Compound & Space group & System & Method & Remark & Result \\
\hline
monoclinic O2Zr & - & Hf_Zr-Ta_Zr complex, charge 0, spin 1/2, about C1 symmetry, nucleus: Zr with 7 O at 2.05 to 2.29 Å, 3.44 Å from the atom with the most spin & DD-PBE0 on HSE06 geometries & hardly checked against measurements for such a metal; the isotropic part is numerically unsure by about 3 MHz; the isotropic part lacks core polarization & isotropic ⁹¹Zr HFCC -13.0 MHz \\
HfO2 & Pca21 & N_O, O site in a shell of 3 Hf, mean radius 2.10 Å, charge states +2 and +1 with net moments of 1 μB and 0 μB respectively, the +1 state being metastable & HISS & such values missed their lab check & lattice relaxation energy in charge state +2, starting from the relaxed structure of charge state +1 1.34 eV; Huang–Rhys factor on the q = +2 potential energy surface, starting from the q = +1 structure 33; effective phonon energy ħΩ in charge state +2, along the +2/+1 configuration coordinate 36 meV; lattice relaxation energy in charge state +1, starting from the relaxed structure of charge state +2 1.31 eV; Huang–Rhys factor on the q = +1 potential energy surface, starting from the q = +2 structure 35; effective phonon energy ħΩ in charge state +1, along the +2/+1 configuration coordinate 33 meV \\
H-passivated diamond(111) surface, with every outermost C atom capped by one H & - & ordered monolayer of the alkyne C14H26 (C-H* + R-C≡CH → C-CH=CHR*, R = dodecyl) & optB88-vdW on rev-vdW-DF2 geometries & not checked against measurements; a small difference, which magnifies errors & energy change per molecule added on taking the packing density from 3.65 to 4.56 per nm² (negative if energy is released) -2.9 eV; energy change per molecule added on taking the packing density from 4.56 to 5.21 per nm² (negative if energy is released) -2.4 eV \\
a-InGaZnO (In:Ga:Zn = 2:1:3) & - & O atom (bonded to 1 In and 3 Zn; 2.31 Å from the defect) at an O vacancy holding two H (charge +2; as one H on metal and a hydroxyl; the missing O was bonded to 3 In and 1 Zn; nearest metals In at 2.0 Å, Zn at 2.3 Å, In at 2.4 Å, In at 2.8 Å and Zn at 2.8 Å) & LAK on r2SCAN geometries & such values missed their lab check; a learned potential made the glass & ¹⁷O QCC (C_Q) 1.81 MHz \\
aqueous Zr-O scission with OH⁻ as the etching species (Zr(OH)3-OZr(OH)3 cluster for ZrO2) & - & 1 M etchant, +2 explicit H2O, hydrolytic cleavage & B3LYP-D4/C-PCM & this method missed its lab check; the metal has fewer neighbors than in many solids, so may react far more easily than its film; the metal may hold too few waters; ωB97M-V's barriers on metals are below measured ones; forms with a further bridge, which can be much lower, were left out & ΔG at 25 °C from the lower to the upper of the two points defining the ωB97M-V barrier 45.3 kJ/mol \\
tetragonal perovskite O3PbTi & - & Li_i & DD-RSH-CAM & - & dNN(Li–O) at q = +1 1.92 Å \\
the gas-phase dissociative electron attachment e⁻ + AsH2(hmds) → AsH(hmds) + H⁻ & - & hmds: bis(trimethylsilyl)amido & ωB97M-V//ωB97X-D3(BJ) & not checked against measurements & reaction threshold energy from thermochemistry at 0 K 2.07 eV \\
B2Hf & P6/mmm & migration of the molybdenum interstitial & r2SCAN & not checked against measurements; may not be converged with the cell's size; a lower path may be missing & solution energy at the highest saddle point, relative to bulk Mo 15.26 eV \\
Mo(110), with half a layer of O in threefold hollows (2×1) & - & C atom (bonded to 3 H and N; C-N 1.45 Å) of intact adsorbed HfCp(NMe2)3, coverage 0.89 per nm² & RPBE ΔSCF on r2SCAN+rVV10 geometries & not checked against measurements; at best metastable, as a reacted form is lower; the hole is probably overscreened in this small cell & C 1s CLS (ref.: C bonded to 3 H and N in HfCp(NMe2)3 gas, WF of adsorbate-free surface added) -0.61 eV \\
BAs (F-43m) with Zn on 3.12% of the B sites (1.1×10²¹ cm⁻³) & - & periodic array of neutral dopants, at the undoped r2SCAN lattice, no spin-orbit coupling & LAK on r2SCAN geometries & not checked against measurements & dopant-induced VB edge shift (host-core reference) 0.270 eV; Bloch character retained by the valence band edge 83 %; Zn-projected weight of the valence-band edge 6.3 %; CBM energy of the doped crystal relative to the pristine CBM, after alignment at the host cores 0.073 eV; unfolded weight at the conduction band edge Ec 97 %; Zn contribution to the conduction band minimum 1.3 % \\
SiH2I2* on Ni/Si-terminated NiSi(111) precovered with 5.2 I*/nm² & - & periodic surface cell of 1.16 square nanometres & rev-vdW-DF2 & this method missed its lab check on clean surfaces; it may split as it lands; an adsorbed state may be short-lived; it binds differently on the clean surface & adsorption energy penalty vs. the clean surface (positive = weaker binding) 0.26 eV \\
RuCl4* → RuCl3* + Cl* on RuAl(100), Al-terminated, 2.8 CH3CH(CH2)CH3 nm⁻² precoverage & - & periodic surface cell of 1.07 square nanometres & optB88-vdW//rev-vdW-DF2 & the same calculation in rev-vdW-DF2 missed its lab check on clean surfaces' barriers; the layer rearranges into a higher form than its reference, and a lower one may exist & reaction barrier measured from the adsorbed reactant 0.59 eV \\
O dangling bond with two Hf back bonds close to the interface of amorphous HfO2 on monolayer WSe2 & - & 1.2 Å into the amorphous HfO2 from interface 2, total charge 0, reaction: O-H + H′2 → O-H′ + HH′ & r2SCAN+rVV10 & one path at one site in one model; an end point may not be fully relaxed; more than one step, with one saddle converged; not checked against measurements & transition state (TS) energy with the non-interacting neutral passivated defect and H2 gas molecule as the reference 1.24 eV \\
Zn diffusion along the (21-31) twin boundary in hcp Ru & - & - & r2SCAN & this method missed its lab check & energy of substitutional Zn relative to the lowest-energy Zn configuration there 0.00 eV; energy of the Zn_Ru–v_Ru pair above the most favourable Zn configuration there 1.01 eV; E(Zn interstitial or interstitialcy) − E(most stable Zn state there) 1.24 eV \\
amorphous In-Ga-O with In:Ga = 2:1 & - & Ga atom (bonded to 4 O at 1.81 to 1.88 Å), undefected host, quenched structure no. 7 & HSE06 on r2SCAN geometries & such values missed their lab check; a learned potential made the glass & ⁷¹Ga C_Q 14.5 MHz \\
adsorbate-free β-Si3N4(0001) & - & Co atom (in C12H9Co2O6; bonded to 5 C and Co; one of 2 alike) of reacted dicobalt hexacarbonyl tert-butylacetylene (split into C12H9Co2O6 (on N and Si) and H (on N)), θ = 0.67 nm⁻² & r2SCAN+rVV10 & the surface is metastable, as it has a lower form; other products may be lower & shortest Co-C bond distance 1.74 Å; max. Co-C bond distance 1.95 Å; Co-Co bond distance 2.50 Å; vertical distance above the highest heavy atom of the adsorbate-free surface 2.3 Å \\